PBE0-D3(BJ)//ωB97X-D3(BJ) gives electron-attachment-induced dissociation of gaseous SeF into F⁻ and a neutral selenium atom (remark: not checked against measurements) a thermochemical threshold at 0 K of 0.17 eV.

PBE0-D3(BJ)//ωB97X-D3(BJ) gives dissociative electron attachment to gas-phase SbHCl yielding SbCl⁻ + H (remark: not checked against measurements) a thermochemical threshold at 0 K of 0.96 eV.

B2GP-PLYP-D3(BJ)//ωB97X-D3(BJ) gives the gas-phase ion-pair formation e⁻ + CuCl2 → CuCl⁺ + Cl⁻ + e⁻ (remark: not checked against measurements) a thermochemical threshold at 0 K of 8.45 eV.

B2GP-PLYP-D3(BJ)//ωB97X-D3(BJ) gives the gas-phase dissociative ionization e⁻ + FeCp(OH) → Fe(OH)⁺ + Cp + 2 e⁻ (remark: not checked against measurements) a thermochemical threshold at 0 K of 11.20 eV.

r2SCAN-D4//ωB97X-D3(BJ) predicts that the ionizing electron–Co(CO)2(NO)(OH2) collision producing Co(CO)2(OH2) + NO⁺ + 2e in the gas phase (remark: not checked against measurements) has a thermochemical threshold at 0 K of 12.01 eV.

B2GP-PLYP-D3(BJ)//ωB97X-D3(BJ) predicts that the gas-phase dissociative electron attachment e⁻ + Mg(NEtMe)(OH) → Mg(OH) + NEtMe⁻ (remark: not checked against measurements) has a thermochemical threshold at 0 K of 2.33 eV.

B2GP-PLYP-D3(BJ)//ωB97X-D3(BJ) gives the gas-phase ion-pair formation e⁻ + CF2=CFCH=CH2 → CH2CCFCF2⁺ + H⁻ + e⁻ (parent molecule: 1,1,2-trifluoro-1,3-butadiene) (remark: not checked against measurements) a thermochemical threshold at 0 K of 11.40 eV.

B2GP-PLYP-D3(BJ)//ωB97X-D3(BJ) predicts that the electron-induced heterolytic cleavage AsF3 → AsF2⁺ + F⁻ in the gas phase (remark: not checked against measurements) has a thermochemical threshold at 0 K of 10.63 eV.

ωB97M-V//ωB97X-D3(BJ) predicts that the gas-phase dissociative electron attachment e⁻ + InEtCl2 → InCl2⁻ + C2H5 (remark: not checked against measurements) has a thermochemical threshold at 0 K of -0.80 eV.

r2SCAN-D4//ωB97X-D3(BJ) gives SnH2(OH)⁺ formation from gas-phase SnH3(OH) (e⁻ + SnH3(OH) → SnH2(OH)⁺ + H + 2e⁻) (remark: not checked against measurements) a thermochemical threshold at 0 K of 10.58 eV.

PBE0-D3(BJ)//ωB97X-D3(BJ) gives the gas-phase dissociative ionization e⁻ + RuCpCl(CO)2 → RuCpCl(CO)⁺ + CO + 2 e⁻ (remark: not checked against measurements) a thermochemical threshold at 0 K of 9.53 eV.

CCSD(T)//ωB97X-D3(BJ) gives electron-attachment-induced dissociation of gaseous IrBr into Br⁻ and a neutral iridium atom (remark: not checked against measurements) a thermochemical threshold at 0 K of -0.27 eV.

PBE0-D3(BJ)//ωB97X-D3(BJ) gives the gas-phase dissociative electron attachment e⁻ + Ga(NEt2) → Ga + NEt2⁻ (remark: not checked against measurements) a thermochemical threshold at 0 K of 2.41 eV.

ωB97M-V//ωB97X-D3(BJ) gives HfF⁺ formation from gas-phase HfF2 (e⁻ + HfF2 → HfF⁺ + F + 2e⁻) (remark: not checked against measurements; the spin-orbit correction may lower a closed shell slightly too much; spin-contaminated) a thermochemical threshold at 0 K of 13.86 eV.

PBE0-D3(BJ)//ωB97X-D3(BJ) gives the gas-phase dissociative electron attachment e⁻ + Hf(MeCp)(NMe2)2 → Hf(NMe2)2⁻ + MeCp (remark: not checked against measurements) a thermochemical threshold at 0 K of 4.09 eV.

ωB97M-V//ωB97X-D3(BJ) predicts that e⁻ + Si2H6 → [SiH3]⁻ + SiH3 (DEA, gas phase) (remark: not checked against measurements) has a thermochemical threshold at 0 K of 1.84 eV.

ωB97M-V//ωB97X-D3(BJ) gives the gas-phase dissociative electron attachment e⁻ + Ta(NtBu)Cl → Ta(NtBu) + Cl⁻ (remark: not checked against measurements; spin-contaminated) a thermochemical threshold at 0 K of 0.94 eV.

PBE0-D3(BJ)//ωB97X-D3(BJ) gives the gas-phase reaction e + VOCl2 → VOCl + Cl⁺ + 2e (remark: not checked against measurements) a thermochemical threshold at 0 K of 16.98 eV.

B2GP-PLYP-D3(BJ)//ωB97X-D3(BJ) gives the gas-phase ion-pair formation e⁻ + InMe(NH2) → InMe⁺ + NH2⁻ + e⁻ (remark: not checked against measurements) a thermochemical threshold at 0 K of 8.26 eV.

CCSD(T)//ωB97X-D3(BJ) predicts that the CHF2CF2⁺ + CH2F + 2e⁻ channel in electron ionization of gas-phase CHF2CF2CH2F (parent molecule: 1,1,2,2,3-pentafluoropropane) has a thermochemical threshold at 0 K of 12.98 eV.

PBE0-D3(BJ)//ωB97X-D3(BJ) gives the gas-phase DEA reaction Si(SiH3)Cl3 + e⁻ → Si(SiH3)Cl2 + Cl⁻ (remark: not checked against measurements) a thermochemical threshold at 0 K of 0.97 eV.

PBE0-D3(BJ)//ωB97X-D3(BJ) predicts that the gas-phase dissociative ionization e⁻ + SeH(tBu) → Se(tBu) + H⁺ + 2 e⁻ (remark: not checked against measurements) has a thermochemical threshold at 0 K of 16.78 eV.

ωB97M-V//ωB97X-D3(BJ) gives the gas-phase dissociative electron attachment e⁻ + Ge2H6 → GeH3⁻ + GeH3 (remark: not checked against measurements) a thermochemical threshold at 0 K of 1.27 eV.

PBE0-D3(BJ)//ωB97X-D3(BJ) gives the gas-phase dissociative ionization e⁻ + ZrCl4 → ZrCl3 + Cl⁺ + 2 e⁻ (remark: not checked against measurements) a thermochemical threshold at 0 K of 17.84 eV.